Simulation summary

DFT (r2SCAN) predicts that rhombohedral Y2Fe2Co15 (R-3m) has an Y 4d PDOS per atom integrated over occupied states of 2.4, an yttrium 4d band centre (filled states only, Fermi level at zero) of -2.76 eV, a Fe 3d PDOS per atom integrated over occupied states of 6.7, an iron 3d band centre (filled states only, Fermi level at zero) of -3.07 eV, a Co 3d PDOS per atom integrated over occupied states of 7.8 and a cobalt 3d band centre (filled states only, Fermi level at zero) of -2.84 eV. DFT (r2SCAN) gives ScAmSe3 (Cmcm) a Sc 3d PDOS per atom integrated over occupied states of 1.6, an Am 6d PDOS per atom integrated over occupied states of 1.9, an Am 5f PDOS per atom integrated over occupied states of 6.5, an americium 5f band centre (filled states only, Fermi level at zero) of -0.71 eV, a Se 4p PDOS per atom integrated over occupied states of 4.6 and a selenium 4p band centre (filled states only, Fermi level at zero) of -2.37 eV. r²SCAN+rVV10 predicts that triclinic C9H13CuIN9S3 (P-1) has a Cu 3d PDOS per atom integrated over occupied states of 9.7, a mean energy of the filled copper 3d states measured from the valence band edge of -1.08 eV, a C 2p PDOS per atom integrated over occupied states of 2.4, a mean energy of the filled carbon 2p states measured from the valence band edge of -6.67 eV, a N 2p PDOS per atom integrated over occupied states of 3.0 and a mean energy of the filled nitrogen 2p states measured from the valence band edge of -6.00 eV. DFT (r2SCAN) predicts that orthorhombic Ti6RhZn5 (Immm) has a Ti 3d PDOS per atom integrated over occupied states of 3.1, a titanium 3d band centre (filled states only, Fermi level at zero) of -1.76 eV, a Rh 4d PDOS per atom integrated over occupied states of 8.3, a rhodium 4d band centre (filled states only, Fermi level at zero) of -3.44 eV, a Zn 3d PDOS per atom integrated over occupied states of 9.9 and a zinc 3d band centre (filled states only, Fermi level at zero) of -7.56 eV. DFT (r2SCAN) gives hexagonal Cu2HfSn (P63/mmc) a Sn 5p PDOS per atom integrated over occupied states of 3.4 and a tin 5p band centre (filled states only, Fermi level at zero) of -4.04 eV. DFT (r2SCAN) gives tetragonal Ba2AgAl3Sn4 (P-4m2) a Sn 5s PDOS per atom integrated over occupied states of 1.4, a tin 5s band centre (filled states only, Fermi level at zero) of -7.60 eV, a Sn 5p PDOS per atom integrated over occupied states of 3.1 and a tin 5p band centre (filled states only, Fermi level at zero) of -2.89 eV. r²SCAN+rVV10 gives monoclinic FeTa2S6 (C2/m) a Fe 3d PDOS per atom integrated over occupied states of 6.5, an iron 3d band centre (filled states only, Fermi level at zero) of -3.37 eV, a Ta 5d PDOS per atom integrated over occupied states of 3.7, a S 3p PDOS per atom integrated over occupied states of 4.4 and a sulfur 3p band centre (filled states only, Fermi level at zero) of -3.68 eV. DFT (r2SCAN) predicts that tetragonal La2MgGa4Al3 (P-4m2) has a La 5d PDOS per atom integrated over occupied states of 2.2, a lanthanum 5d band centre (filled states only, Fermi level at zero) of -2.63 eV, a La 4f PDOS per atom integrated over occupied states of 0.2, a lanthanum 4f band centre (filled states only, Fermi level at zero) of -1.53 eV, a Ga 4s PDOS per atom integrated over occupied states of 1.1 and a gallium 4s band centre (filled states only, Fermi level at zero) of -6.96 eV. r²SCAN+rVV10 gives orthorhombic sodium amidoborane (Pbca) a B 2p PDOS per atom integrated over occupied states of 2.4, a mean energy of the filled boron 2p states measured from the valence band edge of -2.91 eV, a N 2p PDOS per atom integrated over occupied states of 4.3, a mean energy of the filled nitrogen 2p states measured from the valence band edge of -3.58 eV, a H 1s PDOS per atom integrated over occupied states of 0.8 and a mean energy of the filled hydrogen 1s states measured from the valence band edge of -3.99 eV. DFT (r2SCAN) predicts that hexagonal BaNi3Au2 (P6/mmm) has a Ba 5p PDOS per atom integrated over occupied states of 6.0, a barium 5p band centre (filled states only, Fermi level at zero) of -13.22 eV, a Ni 3d PDOS per atom integrated over occupied states of 8.9, a nickel 3d band centre (filled states only, Fermi level at zero) of -1.37 eV, an Au 5d PDOS per atom integrated over occupied states of 9.7 and a gold 5d band centre (filled states only, Fermi level at zero) of -4.92 eV. DFT (r2SCAN) gives tetragonal Rh5Cu2SiB2 (P4/mbm) a B 2p PDOS per atom integrated over occupied states of 2.3 and a boron 2p band centre (filled states only, Fermi level at zero) of -4.85 eV. DFT (r2SCAN) gives rhombohedral Ti6CTe (R-3m) a Ti 3d PDOS per atom integrated over occupied states of 3.0, a titanium 3d band centre (filled states only, Fermi level at zero) of -1.67 eV, a C 2p PDOS per atom integrated over occupied states of 3.4, a carbon 2p band centre (filled states only, Fermi level at zero) of -3.96 eV, a Te 5s PDOS per atom integrated over occupied states of 1.6 and a tellurium 5s band centre (filled states only, Fermi level at zero) of -13.42 eV. DFT (r2SCAN) predicts that ZrMnGa (Imma) has a Zr 4d PDOS per atom integrated over occupied states of 3.1, a zirconium 4d band centre (filled states only, Fermi level at zero) of -1.85 eV, a Mn 3d PDOS per atom integrated over occupied states of 5.6, a manganese 3d band centre (filled states only, Fermi level at zero) of -2.77 eV, a Ga 4s PDOS per atom integrated over occupied states of 1.1 and a gallium 4s band centre (filled states only, Fermi level at zero) of -7.17 eV. r²SCAN+rVV10 predicts that C15H10F3N5O2 (P-1) has a C 2p PDOS per atom integrated over occupied states of 2.6, a mean energy of the filled carbon 2p states measured from the valence band edge of -5.35 eV, a H 1s PDOS per atom integrated over occupied states of 0.6, a mean energy of the filled hydrogen 1s states measured from the valence band edge of -6.38 eV, an O 2p PDOS per atom integrated over occupied states of 4.4 and a mean energy of the filled oxygen 2p states measured from the valence band edge of -4.04 eV. DFT (r2SCAN) gives Ti4Ge2CN (P-3m1) a C 2p PDOS per atom integrated over occupied states of 3.3, a carbon 2p band centre (filled states only, Fermi level at zero) of -3.68 eV, a N 2p PDOS per atom integrated over occupied states of 4.1 and a nitrogen 2p band centre (filled states only, Fermi level at zero) of -5.72 eV. DFT (r2SCAN) predicts that tetragonal Sr2NiCu3As4 (P-4m2) has a Ni 3d PDOS per atom integrated over occupied states of 9.0, a nickel 3d band centre (filled states only, Fermi level at zero) of -1.55 eV, a Cu 3d PDOS per atom integrated over occupied states of 9.7, a copper 3d band centre (filled states only, Fermi level at zero) of -3.40 eV, an As 4s PDOS per atom integrated over occupied states of 1.8 and an arsenic 4s band centre (filled states only, Fermi level at zero) of -11.33 eV. DFT (r2SCAN) predicts that ScMg2Pt9 (P4/mmm) has a Sc 3d PDOS per atom integrated over occupied states of 1.9, a scandium 3d band centre (filled states only, Fermi level at zero) of -3.10 eV, a Pt 5d PDOS per atom integrated over occupied states of 9.0 and a platinum 5d band centre (filled states only, Fermi level at zero) of -3.33 eV. DFT (r2SCAN) predicts that monoclinic MgMnPt4Ga2 (C2/m) has a Ga 4p PDOS per atom integrated over occupied states of 2.5 and a gallium 4p band centre (filled states only, Fermi level at zero) of -4.53 eV. r²SCAN+rVV10 predicts that monoclinic Ca2Sc3Sb4 (P21/c) has a Sc 3d PDOS per atom integrated over occupied states of 1.9, a scandium 3d band centre (filled states only, Fermi level at zero) of -2.37 eV, a Sb 5s PDOS per atom integrated over occupied states of 1.7, an antimony 5s band centre (filled states only, Fermi level at zero) of -9.88 eV, a Sb 5p PDOS per atom integrated over occupied states of 4.3 and an antimony 5p band centre (filled states only, Fermi level at zero) of -3.07 eV. DFT (r2SCAN) predicts that monoclinic SrCa3Ag (Cm) has an Ag 4d PDOS per atom integrated over occupied states of 9.9 and a silver 4d band centre (filled states only, Fermi level at zero) of -5.07 eV. DFT (r2SCAN) gives K2CuH2F8 (P21/c) a F 2p PDOS per atom integrated over occupied states of 5.6 and a mean energy of the filled fluorine 2p states measured from the valence band edge of -1.88 eV. DFT (r2SCAN) gives orthorhombic SrPd6Cu6 (Immm) a Pd 4d PDOS per atom integrated over occupied states of 9.5, a palladium 4d band centre (filled states only, Fermi level at zero) of -2.52 eV, a Cu 3d PDOS per atom integrated over occupied states of 9.8 and a copper 3d band centre (filled states only, Fermi level at zero) of -2.55 eV. DFT (r2SCAN) gives rhombohedral LaAl3(BO3)4 (R32) a La 5d PDOS per atom integrated over occupied states of 1.1, a mean energy of the filled lanthanum 5d states measured from the valence band edge of -3.27 eV, a La 4f PDOS per atom integrated over occupied states of 0.2, a mean energy of the filled lanthanum 4f states measured from the valence band edge of -2.19 eV, an Al 3p PDOS per atom integrated over occupied states of 0.7 and a mean energy of the filled aluminum 3p states measured from the valence band edge of -4.71 eV. r²SCAN+rVV10 predicts that NiGaTe2 (I-42d) has a Ni 3d PDOS per atom integrated over occupied states of 8.9, a nickel 3d band centre (filled states only, Fermi level at zero) of -1.58 eV, a Ga 4s PDOS per atom integrated over occupied states of 1.3, a gallium 4s band centre (filled states only, Fermi level at zero) of -7.03 eV, a Ga 4p PDOS per atom integrated over occupied states of 1.9 and a Te 5s PDOS per atom integrated over occupied states of 1.7.